- N-doped amorphous In-Ga-O (one N_O, In:Ga = 1:5), O site, d(O–Ga) = 1.87, 1.89 Å and d(O–In) = 2.13 Å in the pristine structure, EF = E_CBM, chemical potentials from ½N2 and ½O2: DD-PBE0 (remark: a learned potential made the glass; not checked against measurements, and a related check on crystals missed; a single hole may be bound too weakly; one site in one model) formation energy (charge 0) 4.59 eV
- F-doped amorphous Ga-Zn-O (one F_O, Ga:Zn = 1:2), O site with d(O–Ga) = 1.82 Å and d(O–Zn) = 1.92, 1.99 Å in the defect-free cell, εF at CBM, μ = ½E(F2) and ½E(O2): HSE06 (relaxed in HSE06) (remark: a learned potential made the glass; not checked against measurements; one site in one model) formation energy (charge +1) -0.57 eV
- chlorine interstitial (Cl_i) in a-In-Ga-Zn-O with In:Ga:Zn = 3:2:1, at a site where it rests at charge -1 as a chloride ion, with Cl bonded to In at 2.56 Å, Zn at 2.64 Å, In at 2.94 Å, Fermi level at the conduction band minimum, against ½Cl2: HISS (remark: a learned potential made the glass; not checked against measurements; one site in one model) formation energy (charge -1) -1.14 eV
- fluorine-on-oxygen substitutional defect in amorphous indium-gallium-zinc oxide (In:Ga:Zn molar ratio of 3:1:1), O site, d(O–Ga) = 1.85, 1.95 Å and d(O–In) = 2.16 Å in the pristine structure, EF = E_CBM, chemical potentials from ½F2 and ½O2: r2SCAN (remark: a learned potential made the glass; not checked against measurements; one site in one model) formation energy (charge +1) -2.22 eV